When BeCu2Br4(100) surface [I-42m, #121] (thickness t = 5.6 Å) is calculated with DFT-HSE06, the ionization potential (IP) is 6.82 eV. We ran DFT-r2SCAN on Ta2RuNiSi2(11-20) surface [R3m, #160] (thickness t = 10.2 Å) and found that its ionization potential (IP) is 4.35 eV.